DFT results

formula & case & method & remark & Mo 3d5/2 core-level binding energy (CLBE, Fermi-level reference, aligned to one measured peak) [eV] & Mo 3d5/2 binding energy shift relative to the substrate peak [eV] \\
\hline
Mo(110), with half a layer of O in threefold hollows (2×1) & surface Mo atom (bonded to 2 O and 10 Mo, and to O of the adsorbate; 1.1 Å below the adsorbate-free surface's top heavy atom) beside intact adsorbed acetylacetone (enol), coverage 0.89 per nm² & RPBE ΔSCF on r²SCAN+rVV10 geometries & its lab check passed, but had no case like this; at best metastable, as a reacted form is lower & 228.36 & 0.46 \\